## hydroxylated m-HfO$_{2}$($\bar{1}$11) with terminal and bridging OH coverages of 2.3 and 2.3 nm⁻², N atom (in C9H17N2Zr; bonded to 2 C and Zr, and to Hf of the surface; one of 2 alike) of the adsorbed product of the step O-H* + ZrCp(NMe2)3 → O-Zr(C5H5)(NMe2)2* + HNMe2, surface coverage 0.76 nm⁻²
HSE06 ΔSCF on r2SCAN+rVV10 geometries results
remark: not checked against measurements; the product may have lower forms
core-level N 1s binding-energy shift (relative to N bonded to 2 C and Zr in gaseous ZrCp(NMe2)3, a mean over 3 such atoms): 0.31 eV